First-principles data

r2SCAN+rVV10//rev-vdW-DF2 run on surface reaction HI_ad → H_ad + I_ad on Rh(111) in the presence of 11.9 preadsorbed F per nm², surface cell area 1.01 nm² (remark: not checked against measurements; an adsorbed state may be short-lived; the slab's lower magnetic state isn't used) finished: energy of reaction with all species adsorbed separately = -0.37 eV
r²SCAN run on amorphous gallium zinc oxide with an atomic Ga:Zn ratio of 1:5, O atom (bonded to 4 Zn; 3.03 Å from the defect) at an O vacancy holding one H (charge -1; as H on metal; the missing O was bonded to 4 Zn; nearest metals Zn at 1.9 Å, Zn at 2.0 Å, Zn at 2.1 Å, Zn at 2.2 Å and Zn at 3.4 Å) (remark: not checked against measurements; a learned potential made the glass; it may ionize in a larger cell; metals trap two of the electrons, and in HSE06 such forms are almost never as stable as charge +1; without the cell's charged background, about 0.2 eV higher per unit of positive charge; with the core hole its sign may differ) finished: initial-state chemical shift of the O 1s binding energy from its mean in the defect-free film = -0.13 eV, O 1s binding energy shift in the initial-state approximation, relative to the same atom without the defect = -0.09 eV